First-principles data

Compound	System	Theory	Remark	F-Hf distance at the transition state (a bond that the reaction forms) [Å]	C-O distance at the transition state (a bond that the reaction forms) [Å]	C-F distance at the transition state (a bond that the reaction breaks) [Å]	Lower bound on the transition state's imaginary frequency [cm-1]
bare amorphous HfO2	ligand transfer O* + COF2 → O-COF* + F*, which hands F to a top Hf atom (originally bonded to 5 O), 1.19 nm² cell	r2SCAN+rVV10	one patch of a glass that a learned potential made	3.69	1.38	1.46	41